The B primary knock-on atom (PKA) in BN (F-43m) (PKA bonded to 4 N, 184-atom supercell, T = 0 K, recoil about 3° off [111] and 3° from the direction to a bonded neighbor, impact parameter 0.1 Å with the N atom 1.6 Å ahead) was studied in r2SCAN molecular dynamics (remark: not checked against measurements), where its E_stored (relaxed defects, E_PKA = 39.1 eV) equals 14.63 eV and its E_stored (relaxed defects, E_PKA = 42.8 eV) equals 14.63 eV.